Simulation summary

low-density a-InGaZnO4 (ρ = 4.75 g/cm³), O atom (bonded to 2 Ga and 1 Zn at 1.80 to 2.03 Å), defect-free, quenched sample 6 by DFT-r2SCAN (remark: such values missed their lab check; a learned potential made the glass; the sign means little, as η is near 1) => nuclear quadrupole coupling constant C_Q of ¹⁷O 3.88 MHz, quadrupole asymmetry parameter η 0.90